Task: estimate the r²SCAN+rVV10 result for orthorhombic Rb2TlS2 (space group Cmc2_1).
Answer: density of states at the Fermi energy including spin-orbit interaction 0.15 per eV per atom

Task: estimate the r2SCAN result for hexagonal YCo3Ge2 (space group P6/mmm).
Answer: Vzz(Ge) -9.86 ×10²¹ V/m², EFG asymmetry parameter η at the Ge site 0.00, Ge quadrupolar coupling constant CQ (absolute value) 46.7 MHz and highest pure quadrupole resonance frequency of germanium 7.79 MHz